Calculated properties

When a short-circuited asymmetric capacitor of tetragonal BaTiO3 (001) (P4mm) on SrRuO3(001) with SrO termination, topped by Ir(001) (17 cation planes thick, ending in TiO2, cubic perovskite SrRuO3 and fcc Ir strained to fit the film, abrupt single-domain model, polarized away from the top interface, at the interface that the polarization points toward) is calculated with r2SCAN+rVV10 (remark: not checked against measurements), the areal density of Ti(film)–O(electrode) contacts is 6.4 per nm², the closest Ti(film)···O(electrode) contact is 1.82 Å, the mean contact distance d(Ti_film–O_electrode) is 1.82 Å, the areal density of O(film)–Sr(electrode) contacts is 25.4 per nm², the closest O(film)···Sr(electrode) contact is 2.83 Å and the mean contact distance d(O_film–Sr_electrode) is 2.83 Å.